Calculated properties

formula & space group & case & functional & remark & result \\
\hline
LiCo3C & Pm-3m & - & DFT (r2SCAN) & - & maximum local magnetic moment 1.55 μ_B; μ0M 1.00 T; magnitude of the spin polarisation of the Fermi-level density of states 32 %; energy change from FM to the most stable non-FM ordering 7 meV per magnetic atom \\
FeNi(100) slab & Pmma & - & DFT (r2SCAN) & - & E_surf 2.18 J m⁻² \\
LiFeP2O7(01-1) slab & P-1 & - & r2SCAN+U & may be polar & E_surf 0.47 J m⁻² \\
full-Heusler Co2FeGe & - & double counting: fixed, bands: r2scan, kelvin: 600 & r2SCAN+DMFT at 600 K with a fixed double counting & - & share of the density of states projected onto magnetic ions at the poorer gap edge in dynamical mean-field theory (0 if there is no gap or a wide band sets it) 0.00 %; DMFT lasting moment m averaged over the Fe sites 2.56 μ_B \\
Mn3S4 & P-1 & - & r2SCAN+rVV10 & - & magnetic moment 0.00 Bohr magnetons per atom \\
W26S53 & P1 & - & r2SCAN+D4 & - & shear elastic modulus 33 GPa; E 82 GPa \\
IrSF & R-3m & - & r2SCAN+rVV10 & - & formation energy -0.97 eV atom⁻¹ \\
Lu2RuO6 & P212121 & - & DFT (r2SCAN) & - & formation energy -2.56 eV atom⁻¹ \\
VWSi2 & Cmme & - & DFT (r2SCAN) & - & average volume per atom 13.5 Å³ per atom \\
Ni2Pd3Cu & P4mm & - & DFT (r2SCAN) & - & computed band-gap energy 0.00 eV \\
LiCa4AuSi2 & I4/mcm & (211) surface & DFT (r2SCAN) & - & E_surf 0.63 J m⁻² \\
NiSi5 & P-3m1 & (10-11) surface, no spin & DFT (r2SCAN) & - & E_surf 1.53 J m⁻² \\
TiMo3Sn2 & P3m1 & - & PET-MAD, harmonic, on a structure that the potential relaxed and DFT didn't & - & lowest Γ-point optical phonon frequency from a machine-learned potential (negative if imaginary) 6 cm⁻¹; maximum phonon frequency at Γ from a machine-learned interatomic potential (no NAC) 272 cm⁻¹; MLIP-predicted frequency of the softest cell-doubling mode (negative for an unstable mode) 3 cm⁻¹; most negative phonon frequency (MLIP, 0 if no imaginary modes) 0 cm⁻¹; highest phonon wavenumber calculated with a machine-learning force field 292 cm⁻¹; average phonon frequency from a machine-learning interatomic potential 167 cm⁻¹ \\
Na2In3Bi3(01-11) slab & P3m1 & - & DFT (r2SCAN) & - & E_surf 0.38 J m⁻² \\
CsK2LiGe3Si & Pnma & - & DFT (r2SCAN) & - & ρ 3.09 g/cm³; E_compound − E_competing phases 7 meV/atom; cohesive energy per atom 2.82 eV atom⁻¹ \\
SrO2(01-4) slab & P1 & - & DFT (r2SCAN) & may be polar & E_surf 0.47 J m⁻² \\